| Crystal | Space group | Case | Method | Result | experiment |
|---|---|---|---|---|---|
| zirconia | Pbca | - | PBEsol | lowest zone-center optical phonon frequency (negative if imaginary) 96.14 cm-1; orientationally averaged electronic relative permittivity εr,∞ 4.842; directionally averaged long-wavelength refractive index 2.200 | ZrO2 (phase not stated): electronic permittivity 4.8 (from refractive index squared), refractive index 2.05 |
| Hf₂GeS₄Se₂ | Cm | -1.5% uniaxial strain along [010] | rVV10 | lowest zone-center optical phonon frequency (negative if imaginary) -46.94 cm-1 | - |
| RbSnH | Ama2 | - | PET-OMAD-S (machine-learned potential) | lowest zone-center optical phonon frequency (negative if imaginary) 42.76 cm-1 | - |
| polonium dioxide | Fm3̄m | - | LDA+SOC | lowest zone-center optical phonon frequency (negative if imaginary) 133.3 cm-1 | - |
| hexagonal tungsten disilicide | - | +1.6% uniaxial strain along [11-20] | PBEsol | lowest zone-center optical phonon frequency (negative if imaginary) 151.6 cm-1 | - |
| GaInSe₂I₂ | Cm | +1.5% biaxial strain in the (010) plane, other dimensions held | rVV10 | lowest zone-center optical phonon frequency (negative if imaginary) 27.16 cm-1 | - |
| LuAl₂LaO₆ | P3m1 | - | MACE-MPA-0 (machine-learned potential) | lowest zone-center optical phonon frequency (negative if imaginary) 38.83 cm-1 | - |
| Ga₃Y₆Mg₂Si | I4mm | -0.8% biaxial strain in the (001) plane | MACE-MPA-0 (machine-learned potential) | lowest zone-center optical phonon frequency (negative if imaginary) 61.57 cm-1 | - |
| cesium chloride | P6₃/mmc | - | PET-OMat-S (machine-learned potential) | lowest zone-center optical phonon frequency (negative if imaginary) 34.27 cm-1 | - |
| Ga₅InNPSb₄ | Pmm2 | - | PBEsol | lowest zone-center optical phonon frequency (negative if imaginary) 40.25 cm-1 | - |
| tetrafluoroethylene | P2₁/c | - | rVV10 | lowest zone-center optical phonon frequency (negative if imaginary) 53.83 cm-1 | - |
| Ni₂Nb₃Ta | Fmm2 | - | SevenNet-l3i5 (machine-learned potential) | lowest zone-center optical phonon frequency (negative if imaginary) 96.43 cm-1 | - |